Calculated properties

According to DFT-PBEsol, HfGeTe in P4/nmm, No. 129 has a C44 of 79.08 GPa, a Poisson's ratio from the Hill-averaged bulk and shear moduli of 0.237, a longitudinal acoustic velocity (polycrystalline average) of 4.394 km/s, a transverse sound velocity v_t of the polycrystalline aggregate of 2.581 km/s and a Debye temperature from elastic constants of 310.4 K.

According to GFN1-xTB (tight binding), B3N2P in I-4m2 (+1.5% uniaxial strain along [100]) has a strain energy per atom of 3.055 meV atom⁻¹ and a uniaxial stress (tension positive) of 8.252 GPa.

According to DFT-r2SCAN, BiBaNa in F-43m, No. 216 has a lattice thermal conductivity at 300 K, averaged over x, y and z of 1.400 W/m·K and a Tr(κ_L)/3 at 300 K with zero isotopic mass variance of 1.401 W/m·K.

At the DFT (LDA) level, Sn4PtPd3 in Pm, No. 6 (remark: doubtful: it includes the strain energy of another functional's geometry) shows an E_f of -0.53 eV atom⁻¹.

According to DFT-r2SCAN, Mn3Ge in I4/mmm (+0.5% biaxial strain in the (100) plane) (remark: not the ground state) has a lowest optical phonon frequency at Γ (imaginary shown as negative) of 181.3 cm^-1.

At the DFT-r2SCAN level, InSc2Zn in Pmmm, No. 47 shows a lowest optical phonon frequency at Γ (imaginary shown as negative) of 113.9 cm^-1, an electron-phonon coupling parameter of 0.183 and an electron mean free path at 300 K of 7.639 nm.

At the DFT-r2SCAN level, Hg2Tl4Cl3F in C222 shows an E_f of -0.97 eV atom⁻¹.

According to DFT-PBEsol, MgNb2Ni3 in P4/mmm (-1.6% biaxial strain in the (001) plane) has an electronic DOS in a window of about ±0.2 eV centered on the Fermi energy of 0.649 states/eV per atom, a strain energy per atom of 5.025 meV atom⁻¹ and an average in-plane stress (tensile positive) of -3.864 GPa.

At the DFT-r2SCAN level, TaNa3Se3S in Cm, No. 8 shows an atomic volume of 31.0 Å³/atom.

At the DFT-PBEsol level, InCu3Zr4 in P4/mmm, No. 123 shows an electronic DOS in a window of about ±0.2 eV centered on the Fermi energy of 0.968 states/eV per atom.

At the DFT-r2SCAN level, AlZr6C in R-3, No. 148 (in the unit cell of Zr6AlO) shows a bulk resistivity at room temperature of 121.1 μΩ-cm.

At the EAM (force field) level, Ag4Au in I4/m, No. 87 (pressure: 5 GPa) shows an atomic volume of 16.2 Å³/atom.